Calculated properties

| Formula | Symmetry | Case | Method | Remark | Result |
|---|---|---|---|---|---|
| Co3CuAl2 | P4mm | - | PBEsol | without LO-TO splitting | maximum zone-center phonon frequency (no LO-TO splitting) 351 cm⁻¹ |
| Li2CaAg2P2 | No. 166 | - | MS-B86bl | doubtful: it includes the strain energy of another functional's geometry | E_form -0.62 eV/atom |
| CsRbNa2S2 | P4mm | neutral Na vacancy, 48-atom cell, from the pure elements | PBEsol | - | ΔEf 2.72 eV |
| KNaGeO3 | Pna21 | neutral Ge vacancy, 48-atom cell | vdW-DF | - | total magnetization of the cell 2 μ_B; largest atomic spin magnetic moment 0.921 μ_B |
| Zr6N | No. 12 | - | PBEsol | - | mean density of states in a window of roughly ±0.4 eV centred on EF 0.934 states/eV per atom |
| CaLaZnIn | No. 216 | (110) slab, film 10.7 angstroms in thickness | r2SCAN+SOC | doubtful: it includes the strain energy of another functional's geometry | specific surface energy 0.80 J m-2 |
| Cu2Ge3O8 | No. 12 | (110) slab, film 9.7 angstroms in thickness | HISS | not the ground state | net magnetic moment μ 0.15 Bohr magnetons per atom |
| Ni2HfSi | No. 51 | (001) slab, film 18.1 angstroms in thickness | SevenNet-l3i5 (machine-learned potential) | - | specific surface energy 2.21 J m-2 |
| Pt4NiAg | P4/mmm | (110) surface, 7.8 Å film | HSE06 | - | net magnetic moment μ 0.35 Bohr magnetons per atom |
| In2Al2PSbAs2 | No. 35 | - | HSE06 | - | modulus of rigidity (Hill average) 35.07 GPa; VRH-averaged elastic modulus E 89.11 GPa; enthalpy of mixing ΔH_mix from the Cmm2 end members In2Al2PAs3 and In2Al2PSb3 18.95 meV atom⁻¹; Poisson's ratio (Voigt–Reuss–Hill average) 0.270; hardness (Vickers, empirical estimate) 5.296 GPa; longitudinal wave speed cL in a polycrystal 4.908 km s⁻¹ |
| hexagonal K3Bi | No. 194 | (0001) slab, film 21.7 angstroms in thickness | PBEsol | - | VBM depth below vacuum 2.42 eV |
| PbCd3SSe3 | No. 25 | Sn_Pb defect, 1 in every 4 substituted | HSE06 | doubtful: it includes the strain energy of another functional's geometry | substitution energy 0.53 eV |
| Co3PdNi2 | P4/mmm | (101) surface, 9.8 Å film | vdW-DF2 | - | net magnetic moment μ 1.16 Bohr magnetons per atom |
| BeO | P63/m | neutral Be interstitial, 36-atom cell, Be-rich | PBEsol | - | ΔEf 2.52 eV |
| Sr6Te4SSe | C2/m | - | MACE-MPA-0 (machine-learned potential) | - | E_form -1.86 eV/atom |
| chalcopyrite ZnSiSb2 | - | (110) slab, film 10.7 angstroms in thickness | LDA | - | calculated Eg (direct) 0.586 eV |
| HfZr3NbS10 | No. 156 | Sb_S defect (site 7 of 10), 1 in every 30 substituted | r2SCAN+D3(BJ) | - | substitution energy 3.52 eV |
| Sb4S3Te3 | No. 10 | atomically thin sheet, 1-layer slab | r2SCAN+D3(BJ) | - | mean nearest-neighbour (NN) spacing 2.754 angstrom; thickness between the outermost atoms 7.730 angstrom; a 4.070 angstrom; lattice constant b 6.937 angstrom |
| Sc3Se | No. 1 | - | LDA | - | mean density of states in a window of roughly ±0.4 eV centred on EF 1.248 states/eV per atom |
| ScHf3Te8 | No. 12 | - | rVV10 | - | frequency of the lowest Γ-point optical mode (negative values denote imaginary frequencies) 51.43 cm⁻¹ |
| TiRuFeGe | F-43m | - | r2SCAN | doubtful | electron band mass 1.27 m0 |
| Hf2Zr2V3Fe3W2 | No. 160 | - | r2SCAN | - | D_calc 10.49 g/cm3; mean nearest-neighbour (NN) spacing 2.704 angstrom; a 5.148 angstrom; cell parameter along the c axis 50.81 angstrom; mean Zr–neighbor distance (16 nearest neighbors) 3.060 angstrom; mean Hf–neighbor distance (16 nearest neighbors) 3.059 angstrom |
| BaAu3Bi3 | P63/m | (0001) surface, 7.2 Å film | HSEsol+SOC | doubtful: the gap is so narrow that the bands may be crossed or inverted | calculated Eg (direct) 0.436 eV |
| LaY3Hf3ZrO14 | R-3m | - | SevenNet-0 (machine-learned potential) | - | volume per atom 13.6 A^3/atom |